First-principles data

Task: estimate the LAK on r2SCAN geometries result for the nearest metal to an H on metal at an O vacancy holding one H (charge -1; with two electrons trapped on metals) in In-Zn-O in the amorphous phase (In:Zn at. ratio 5:1) (remark: such values missed their lab check, which had only other elements; a learned potential made the glass; most sites may ionize in a larger cell; some sites aren't minima in HSE06; most sites are probably less stable than at charge +1).
Answer: 11-site mean of the magnitude of C_Q = eQV_zz/h for In-115 where the atom in question is In 294 MHz, minimum magnitude of the ¹¹⁵In quadrupolar coupling constant C_Q over 11 In sites 152 MHz, maximum magnitude of the ¹¹⁵In quadrupolar coupling constant C_Q over 11 In sites 425 MHz, 1σ variation over 11 In sites in the unsigned ¹¹⁵In NMR quadrupolar coupling C_Q 101 MHz, mean ¹¹⁵In abs(C_Q), 7 sites bonded to 4 O and 1 H 322 MHz and mean ¹¹⁵In abs(C_Q), 3 sites bonded to 5 O and 1 H 186 MHz

Task: estimate the DFT (r2SCAN) result for the nearest metal to an H on metal at an O vacancy holding two H (charge 0) in InGaZnO₄ (amorphous, quench rate = 3 K/ps) (remark: such values missed their lab check, which had only other elements; a learned potential made the glass; some sites include a lasting rearrangement of the glass).
Answer: 7-site mean of the magnitude of C_Q = eQV_zz/h for In-115 where the atom in question is In 310 MHz, minimum magnitude of the ¹¹⁵In quadrupolar coupling constant C_Q over 7 In sites 155 MHz, maximum magnitude of the ¹¹⁵In quadrupolar coupling constant C_Q over 7 In sites 401 MHz and 1σ variation over 7 In sites in the unsigned ¹¹⁵In NMR quadrupolar coupling C_Q 91 MHz